In experiments on MnPt3 (Pm-3m), the saturation moment per atom is 1.03 μB (Cu3Au type, 77 K). When L12 MnPt3 [Pm-3m] is calculated with r2SCAN meta-GGA, the total magnetic moment per atom is 1.15 μB per atom. When a two-dimensional crystal of CuAlI$_{4}$ is calculated with HSE03, the VBM depth below vacuum is 5.59 eV. We ran SevenNet-l3i5 (machine-learned potential) on Ti3MoCo8 [R3m] and found that its isotropic shear modulus μ (Hill approximation) is 78.20 GPa, its aggregate Young's modulus Y (VRH) is 208.9 GPa, its elastic stiffness constant C$_{11}$ is 325.4 GPa, its elastic stiffness constant C$_{12}$ is 163.4 GPa, its elastic stiffness constant C$_{13}$ is 147.7 GPa and its elastic stiffness constant C$_{33}$ is 335.1 GPa. We ran r2SCAN meta-GGA on Sr$_{2}$HfTiO$_{6}$ [Pmm2, No. 25] (remark: doubtful) and found that its hole effective mass (harmonic mean over directions) is 1.397 m_0. When Ni2PdIrSi4 [Pm, No. 6] is calculated with BLYP, the near-Fermi-level density of states (DOS, window half-width ≈ 0.2 eV) is 0.263 states/eV per atom. We ran PBE0 on Pb2ZrTiO6 [Pmm2] (+2.25% biaxial strain in the (010) plane) and found that its computed band gap is 4.07 eV. We ran PET-OMat-S (machine-learned potential) on SiGe [P-3m1] (-2.4% biaxial strain in the (0001) plane) and found that its energy relative to the unstrained structure is 14.44 meV per atom and its avg. in-plane stress (+ = tension) is -4.628 GPa. We ran rev-vdW-DF2 on NbWMo$_{2}$S$_{8}$ [P3m1, No. 156] (+1.5% uniaxial strain along [1-100], other dimensions held) (remark: doubtful) and found that its near-Fermi-level density of states (DOS, window half-width ≈ 0.4 eV) is 0.186 states/eV per atom.